Formula; Space group; System; Functional; Remark; Result; experiment
Re; P63/mmc; +2% uniaxial deformation along [0001]; GGA-PBE; -; lowest optical phonon at the zone centre (negative if imaginary) 83.20 cm⁻¹; -
GaTe; P63mc; -; PBEsol+D3(BJ); -; computed band gap 0.00 eV; GaTe (layered, C2/m): band gap 1.8 eV (0 K)
WMoS4; -; sheet, +1% biaxial strain in its plane; r²SCAN; -; ionization potential 5.92 eV; -
LiAg2; P-3m1; -; r²SCAN; -; "density of states within about 0.2 eV of the Fermi level 0.280 states/eV per atom; mean Fermi velocity 11.62 10⁵ m/s"; -
PtS2; P63mc; -; PBE+D3(BJ); doubtful; static dielectric constant 16.9; -
ordered Nb0.25Ta0.75O2; P4/mmm; -; GGA-PBE; -; volume 10.5 Å³/atom; -
KMnF3; Imma; -; r²SCAN; -; computed gap between filled and empty bands at the mesh's k-points, which can be wider than the band gap (0 if under 0.1 eV) 3.51 eV; -
Al4NP2As; R3m; -; PET-OMat-S (machine-learned potential); -; bulk modulus 86 GPa; -
TiNb7N8; Pmmm; -; PET-OMAD-S (machine-learned potential); -; formation energy -1.28 eV/atom; -
TaMoS2Se2; P3m1; under biaxial strain of -4.5% in the (0001) plane; LDA; -; density of states within about 0.2 eV of the Fermi level 0.513 states/eV per atom; -
AgIn; P4mm; started as P4mm; PBE+D3; doubtful; density of states within about 0.2 eV of the Fermi level 0.359 states/eV per atom; -
CuMnSe2; R-3m; -; GGA-PBEsol; doubtful: it includes the strain energy of another functional's geometry; formation energy -0.25 eV/atom; -
Li2NbSe2; P-4m2; -; SevenNet-0 (machine-learned potential); -; volume 21.6 Å³/atom; -
ordered Mg0.5Zn0.5O; Pmn21; +3% uniaxial deformation along [001]; MACE-MPA-0 (machine-learned potential); -; "energy relative to the unstrained cell 4.628 meV/atom; uniaxial stress, positive in tension 4.209 GPa"; -
Mg3SSe2; P3m1; -1% uniaxial deformation along [11-20]; GGA-PBE; -; "energy relative to the unstrained cell 0.412 meV/atom; uniaxial stress, positive in tension -0.504 GPa"; -
rocksalt TlCl; -; -; r²SCAN; -; electron effective mass 0.36 m_e; TlCl (Pm-3m): electron mass 0.56 m_e (polaron mass, cyclotron resonance)
AuCuSn8; C222; -; optB88-vdW; -; volume 25.6 Å³/atom; -
CuGaBSe4; I-4; -; WC; -; density of states within about 0.2 eV of the Fermi level 0.442 states/eV per atom; -
CsLuF4; R-3m; -; PET-MAD-S 1.6 (machine-learned potential); -; "elastic constant C44 28.84 GPa; Poisson's ratio (Hill average) 0.304; longitudinal speed of sound in a polycrystal 3.958 km/s; transverse speed of sound in a polycrystal 2.099 km/s; elastic Debye temperature 268.1 K"; -
CaB3C3; R3m; -; GGA-PBE; doubtful: it includes the strain energy of another functional's geometry; formation energy -0.01 eV/atom; -
ordered ZnS0.5Se0.5; P-4m2; -; r²SCAN; -; volume 21.1 Å³/atom; -
A15 Zr3Sn; Pm-3n; -; GGA-PBEsol; -; lowest optical phonon at the zone centre (negative if imaginary) 90.32 cm⁻¹; -
AuZn2Sn2; Ccc2; +0.75% uniaxial deformation along [010]; GGA-PBE; -; "lattice constant a 6.065 Å; lattice constant b 11.99 Å; lattice constant c 6.082 Å; density 8.490 g/cm³; mean distance to the nearest neighbour 2.746 Å; shortest distance from Au to its first shell of neighbours 2.709 Å"; -
Mg2CaSn2S5; I4/mmm; -; r²SCAN; doubtful: the gap is so narrow that the bands may be crossed or inverted; computed band gap 0.11 eV; -
GeSnO2; P4mm; on the lattice of CdSnO2; rev-vdW-DF2; -; electron effective mass 0.50 m_e; -
ordered W0.5Mo0.5Te2; -; two-dimensional crystal; PBE0@PBE; -; computed band gap 2.33 eV; -
WReS3Te; P3m1; -; PBE+D3(BJ); -; magnetic moment 0.04 μB/atom; -
GeSi2; P-3m1; -2.4% uniaxial strain along [1-100]; GGA-PBE; doubtful: the gap is so narrow that the bands may be inverted; electron effective mass 0.29 m_e; -
cuprite (Cu2O); -; +3% uniaxial deformation along [111]; GGA-PBEsol; -; lowest optical phonon at the zone centre (negative if imaginary) 60.76 cm⁻¹; -
ordered AlP0.25As0.75; Pc; -; MACE-MPA-0 (machine-learned potential); -; volume 22.7 Å³/atom; -
GaAlO3; Cm; P = 6 GPa; GGA-PBEsol; -; volume 9.7 Å³/atom; -
Mg2PtSi; P63/mmc; -; PET-OMAD-S (machine-learned potential); -; formation energy -0.64 eV/atom; -